Computed values

compound, space group, functional, remark, lowest optical phonon at the zone centre (negative if imaginary) [cm⁻¹]
Ca2HgI4, R-3m, LDA, -, 19.54
Al3 Cu2 Ni1 Y3, "P6̄2m, no. 189", PET-OMat-S (machine-learned potential), -, 99.47
Mo1 Nb3 Ru1, "Cmcm, no. 63", PET-OMat-S (machine-learned potential), -, 109.2
RbCuTe3, C2/c, PET-OMAD-S (machine-learned potential), doubtful: it relaxed to a cell whose proportions differ from the given one's by over 8%, 18.44